Calculated properties

| Formula | Symmetry | Method | Remark | Formation energy referenced to the Cm phases of In₅As₂Sb₃ and Al₅As₂Sb₃ [meV per atom] |
|---|---|---|---|---|
| Al₃In₂As₂Sb₃ | No. 8 | LDA | doubtful: it includes the strain energy of another functional's geometry | 4.010 |